Q: What does WC give for an atomically thin sheet of C (untwisted bilayer, C facing a hollow of the other layer)?
A: The work function φ is 4.35 eV.

Task: estimate the LDA result for a sheet of NbNI (two layers, turned 180°, I over N).
Answer: work function φ 3.94 eV

Q: What does PBE give for an atomically thin sheet of SnSeTe (two monolayers stacked with a 180° twist, tellurium above tellurium) (remark: doubtful)?
A: The work function φ is 5.53 eV.

Q: What does r²SCAN give for an atomically thin sheet of TaS2 (untwisted bilayer, S facing a hollow of the other layer)?
A: The work function φ is 6.08 eV.

Q: What does LDA give for an atomically thin sheet of ZrCl (parallel bilayer, Cl-on-Zr stacking)?
A: The work function φ is 4.06 eV.

Q: What does PBE give for an atomically thin sheet of HfSeTe (180°-twisted bilayer, Te-on-Hf stacking) (remark: doubtful)?
A: The work function φ is 4.85 eV.

Q: What does LDA+U give for an atomically thin sheet of Cr2Se2Te (remark: doubtful)?
A: The work function φ is 5.81 eV.

Q: What does LDA give for a sheet of Ge2SbScSe5 (two layers, parallel, Se over Sb) (remark: doubtful)?
A: The work function φ is 4.05 eV.

Q: What does rev-vdW-DF2 give for an atomically thin sheet of CoO2 (parallel bilayer, O-on-Co stacking)?
A: The work function φ is 7.94 eV.

Q: What does LDA give for an atomically thin sheet of SrPbPI (parallel bilayer, Pb-on-Sr stacking) (remark: doubtful)?
A: The work function φ is 6.14 eV.

Task: estimate the LDA result for an atomically thin sheet of Ti2Te2P (180°-twisted bilayer, Te-on-P stacking).
Answer: work function φ 5.20 eV

Q: What does PBE+D3(BJ) give for an atomically thin sheet of TaSSe (180°-twisted bilayer, Se-on-S stacking) (remark: doubtful)?
A: The work function φ is 5.71 eV.

Q: What does LAK give for a sheet of SnSiCS (two layers, turned 180°, Sn over Sn) (remark: doubtful)?
A: The work function φ is 3.41 eV.

Q: What does PBEsol give for an atomically thin sheet of HfSTe (parallel bilayer, Te-on-S stacking) (remark: doubtful)?
A: The work function φ is 4.93 eV.

Task: estimate the r²SCAN result for an atomically thin sheet of NbS2 (180°-twisted bilayer, S-on-Nb stacking).
Answer: work function φ 5.47 eV

Q: What does rVV10 give for an atomically thin sheet of In2Te3 (bilayer, parallel stacking, Te over Te)?
A: The work function φ is 5.37 eV.

Q: What does PBE+D3(BJ) give for an atomically thin sheet of MoSTe (180°-twisted bilayer, Te-on-S stacking) (remark: doubtful)?
A: The work function φ is 5.92 eV.

Q: What does LDA give for an atomically thin sheet of CrPCl (parallel bilayer, P-on-Cl stacking) (remark: doubtful)?
A: The work function φ is 6.31 eV.

Q: What does HSE06 give for an atomically thin sheet of GeSb2Te4 (two monolayers stacked with a 180° twist, tellurium above tellurium) (remark: doubtful: the step to a band edge, which was taken from another method's bands, may not hold here)?
A: The work function φ is 4.14 eV.

Q: What does PBE give for a sheet of WSTe (two layers, parallel, S over Te) (remark: doubtful)?
A: The work function φ is 3.06 eV.

Task: estimate the PBE+D3(BJ) result for an atomically thin sheet of VTeSe (parallel bilayer, Se-on-Te stacking) (remark: doubtful).
Answer: work function φ 4.76 eV

Q: What does LDA give for an atomically thin sheet of B2CTe (two monolayers stacked with a 180° twist, boron above boron) (remark: doubtful)?
A: The work function φ is 3.17 eV.

Task: estimate the PBEsol result for an atomically thin sheet of TaSTe (remark: doubtful).
Answer: work function φ 4.21 eV

Task: estimate the PBE+D3(BJ) result for an atomically thin sheet of HfTe2 (180°-twisted bilayer, Te-on-Hf stacking).
Answer: work function φ 4.75 eV